Calculated properties

Boltzmann equation in r2SCAN+rVV10 run on cubic MgBe₃Se₄ in P4̄3m, temperature: 300 finished: directionally averaged lattice thermal conductivity κ_L at 300 K from the r2SCAN phonon BTE = 29.16 W m⁻¹ K⁻¹, smallest principal value of the lattice thermal conductivity tensor at 300 K from r²SCAN with van der Waals interactions = 29.2 W m⁻¹ K⁻¹, lattice thermal conductivity anisotropy ratio κ_max/κ_min at 300 K (BTE, r2SCAN) = 1.00, average phonon linewidth-to-frequency ratio at 300 K from the Boltzmann transport equation with r2SCAN = 0.61 %, off-diagonal share of the lattice thermal conductivity at 300 K from r2SCAN Boltzmann transport = 0.64 %
Boltzmann equation in r2SCAN+rVV10 run on InGaAl2Sb4 in I-4, temperature: 300 finished: directionally averaged lattice thermal conductivity κ_L at 300 K from the r2SCAN phonon BTE = 18.83 W m⁻¹ K⁻¹, minimum over directions of the lattice thermal conductivity κ_l at 300 K from r2SCAN Boltzmann transport = 17.21 W m⁻¹ K⁻¹, lattice thermal conductivity anisotropy ratio κ_max/κ_min at 300 K (BTE, r2SCAN) = 1.14, average phonon linewidth-to-frequency ratio at 300 K from the Boltzmann transport equation with r2SCAN = 0.50 %, off-diagonal share of the lattice thermal conductivity at 300 K from r2SCAN Boltzmann transport = 0.30 %
Boltzmann equation in r2SCAN run on BeAl2SiO6 in I41/amd, temperature: 300 finished: directionally averaged lattice thermal conductivity κ_L at 300 K from the r2SCAN phonon BTE = 37.95 W m⁻¹ K⁻¹, κ_lat along the lowest-conductivity axis (T = 300 K, r²SCAN) = 25.4 W m⁻¹ K⁻¹, lattice thermal conductivity anisotropy ratio κ_max/κ_min at 300 K (BTE, r2SCAN) = 1.74, average phonon linewidth-to-frequency ratio at 300 K from the Boltzmann transport equation with r2SCAN = 0.49 %, off-diagonal share of the lattice thermal conductivity at 300 K from r2SCAN Boltzmann transport = 2.89 %
Boltzmann equation in r2SCAN run on orthorhombic magnesium ditelluride in Pnnm, temperature: 300 finished: directionally averaged lattice thermal conductivity κ_L at 300 K from the r2SCAN phonon BTE = 3.51 W m⁻¹ K⁻¹, minimum over directions of the lattice thermal conductivity κ_l at 300 K from r2SCAN Boltzmann transport = 2.60 W m⁻¹ K⁻¹, lattice thermal conductivity anisotropy ratio κ_max/κ_min at 300 K (BTE, r2SCAN) = 1.93, average phonon linewidth-to-frequency ratio at 300 K from the Boltzmann transport equation with r2SCAN = 2.40 %, off-diagonal share of the lattice thermal conductivity at 300 K from r2SCAN Boltzmann transport = 2.21 %
Boltzmann equation in r2SCAN run on monoclinic AgGaSnSiP₄ in Pc, temperature: 300, grain: 50 finished: directionally averaged lattice thermal conductivity κ_L at 300 K from the r2SCAN phonon BTE = 12.39 W m⁻¹ K⁻¹, minimum over directions of the lattice thermal conductivity κ_l at 300 K from r2SCAN Boltzmann transport = 11.79 W m⁻¹ K⁻¹, lattice thermal conductivity anisotropy ratio κ_max/κ_min at 300 K (BTE, r2SCAN) = 1.11, average phonon linewidth-to-frequency ratio at 300 K from the Boltzmann transport equation with r2SCAN = 0.92 %, off-diagonal share of the lattice thermal conductivity at 300 K from r2SCAN Boltzmann transport = 0.61 %, mean phonon thermal conductivity κ_ph at 300 K and 50 nm grain size calculated with the r2SCAN functional = 2.4 W m⁻¹ K⁻¹
Boltzmann equation in r2SCAN run on monoclinic CsAlSeS in Cc, temperature: 300 finished: directionally averaged lattice thermal conductivity κ_L at 300 K from the r2SCAN phonon BTE = 0.95 W m⁻¹ K⁻¹, minimum over directions of the lattice thermal conductivity κ_l at 300 K from r2SCAN Boltzmann transport = 0.32 W m⁻¹ K⁻¹, lattice thermal conductivity anisotropy ratio κ_max/κ_min at 300 K (BTE, r2SCAN) = 6.82, mean phonon Γ/ω (r2SCAN, 300 K) = 4.1 %, proportion of the phonon thermal conductivity due to interband tunnelling at 300 K in r2SCAN = 9.00 %
Boltzmann equation in r2SCAN run on GaSbO4 in Cmmm, temperature: 300 finished: directionally averaged lattice thermal conductivity κ_L at 300 K from the r2SCAN phonon BTE = 32.98 W m⁻¹ K⁻¹, minimum over directions of the lattice thermal conductivity κ_l at 300 K from r2SCAN Boltzmann transport = 18.77 W m⁻¹ K⁻¹, lattice thermal conductivity anisotropy ratio κ_max/κ_min at 300 K (BTE, r2SCAN) = 2.37, average phonon linewidth-to-frequency ratio at 300 K from the Boltzmann transport equation with r2SCAN = 0.92 %, off-diagonal share of the lattice thermal conductivity at 300 K from r2SCAN Boltzmann transport = 0.72 %
Boltzmann equation in r2SCAN run on orthorhombic aluminum orthoarsenate in Cmmm, temperature: 300 finished: directionally averaged lattice thermal conductivity κ_L at 300 K from the r2SCAN phonon BTE = 48.95 W m⁻¹ K⁻¹, minimum over directions of the lattice thermal conductivity κ_l at 300 K from r2SCAN Boltzmann transport = 25.66 W m⁻¹ K⁻¹, lattice thermal conductivity anisotropy ratio κ_max/κ_min at 300 K (BTE, r2SCAN) = 2.70, average phonon linewidth-to-frequency ratio at 300 K from the Boltzmann transport equation with r2SCAN = 0.78 %, off-diagonal share of the lattice thermal conductivity at 300 K from r2SCAN Boltzmann transport = 0.70 %
Boltzmann equation in r2SCAN+rVV10 run on triclinic MgCd₇Te₁₆ in P1̄, temperature: 300 finished: directionally averaged lattice thermal conductivity κ_L at 300 K from the r2SCAN phonon BTE = 0.76 W m⁻¹ K⁻¹, minimum over directions of the lattice thermal conductivity κ_l at 300 K from r2SCAN Boltzmann transport = 0.75 W m⁻¹ K⁻¹, lattice thermal conductivity anisotropy ratio κ_max/κ_min at 300 K (BTE, r2SCAN) = 1.04, average phonon linewidth-to-frequency ratio at 300 K from the Boltzmann transport equation with r2SCAN = 5.91 %, off-diagonal share of the lattice thermal conductivity at 300 K from r2SCAN Boltzmann transport = 27.29 %
Boltzmann equation in r2SCAN run on NbBO4 in I41/amd, temperature: 300 finished: directionally averaged lattice thermal conductivity κ_L at 300 K from the r2SCAN phonon BTE = 38.40 W m⁻¹ K⁻¹, κ_lat along the lowest-conductivity axis (T = 300 K, r²SCAN) = 34.5 W m⁻¹ K⁻¹, lattice thermal conductivity anisotropy ratio κ_max/κ_min at 300 K (BTE, r2SCAN) = 1.34, average phonon linewidth-to-frequency ratio at 300 K from the Boltzmann transport equation with r2SCAN = 0.65 %, off-diagonal share of the lattice thermal conductivity at 300 K from r2SCAN Boltzmann transport = 1.22 %
Boltzmann equation in r2SCAN run on hexagonal CeTa₃S₆ in P6₃22, temperature: 300 (remark: without scattering by spins) finished: directionally averaged lattice thermal conductivity κ_L at 300 K from the r2SCAN phonon BTE = 10.97 W m⁻¹ K⁻¹, κ_lat along the lowest-conductivity axis (T = 300 K, r²SCAN) = 4.31 W m⁻¹ K⁻¹, κ_L,max/κ_L,min (r2SCAN, 300 K) = 3.3
Boltzmann equation in r2SCAN run on BeO in F-43m, temperature: 300, grain: 20 finished: directionally averaged lattice thermal conductivity κ_L at 300 K from the r2SCAN phonon BTE = 458.46 W m⁻¹ K⁻¹, minimum over directions of the lattice thermal conductivity κ_l at 300 K from r2SCAN Boltzmann transport = 458.46 W m⁻¹ K⁻¹, lattice thermal conductivity anisotropy ratio κ_max/κ_min at 300 K (BTE, r2SCAN) = 1.00, average phonon linewidth-to-frequency ratio at 300 K from the Boltzmann transport equation with r2SCAN = 0.16 %, off-diagonal share of the lattice thermal conductivity at 300 K from r2SCAN Boltzmann transport = 0.24 %, mean phonon thermal conductivity κ_ph at 300 K and 20 nm grain size calculated with the r2SCAN functional = 64.2 W m⁻¹ K⁻¹; vs observed: BeO (P63mc): thermal conductivity = 220 W/(m K)
Boltzmann equation in r2SCAN+rVV10 run on WMoSe2S2 in Pmc21, temperature: 300 finished: directionally averaged lattice thermal conductivity κ_L at 300 K from the r2SCAN phonon BTE = 42.96 W m⁻¹ K⁻¹, smallest principal value of the lattice thermal conductivity tensor at 300 K from r²SCAN with van der Waals interactions = 3.32 W m⁻¹ K⁻¹, lattice thermal conductivity anisotropy ratio κ_max/κ_min at 300 K (BTE, r2SCAN) = 21.76, mean relative phonon linewidth at 300 K (dispersion-corrected r2SCAN) = 0.2 %, off-diagonal share of the lattice thermal conductivity at 300 K from r2SCAN Boltzmann transport = 0.00 %
Boltzmann equation in r2SCAN run on rhombohedral Mn₆TeO₁₂ in R3̄, temperature: 300 (remark: without scattering by spins) finished: directionally averaged lattice thermal conductivity κ_L at 300 K from the r2SCAN phonon BTE = 5.59 W m⁻¹ K⁻¹, κ_lat along the lowest-conductivity axis (T = 300 K, r²SCAN) = 3.91 W m⁻¹ K⁻¹, κ_L,max/κ_L,min (r2SCAN, 300 K) = 1.6
Boltzmann equation in r2SCAN run on Ru2ZnGa4Ge in P42/m, temperature: 300 finished: directionally averaged lattice thermal conductivity κ_L at 300 K from the r2SCAN phonon BTE = 4.39 W m⁻¹ K⁻¹, minimum over directions of the lattice thermal conductivity κ_l at 300 K from r2SCAN Boltzmann transport = 3.92 W m⁻¹ K⁻¹, lattice thermal conductivity anisotropy ratio κ_max/κ_min at 300 K (BTE, r2SCAN) = 1.18, average phonon linewidth-to-frequency ratio at 300 K from the Boltzmann transport equation with r2SCAN = 1.44 %, off-diagonal share of the lattice thermal conductivity at 300 K from r2SCAN Boltzmann transport = 6.29 %
Boltzmann equation in r2SCAN run on orthorhombic TlLaSiO₄ in P2₁2₁2₁, temperature: 300 finished: directionally averaged lattice thermal conductivity κ_L at 300 K from the r2SCAN phonon BTE = 1.57 W m⁻¹ K⁻¹, minimum over directions of the lattice thermal conductivity κ_l at 300 K from r2SCAN Boltzmann transport = 1.52 W m⁻¹ K⁻¹, lattice thermal conductivity anisotropy ratio κ_max/κ_min at 300 K (BTE, r2SCAN) = 1.05, mean phonon Γ/ω (r2SCAN, 300 K) = 2.6 %, off-diagonal share of the lattice thermal conductivity at 300 K from r2SCAN Boltzmann transport = 18.23 %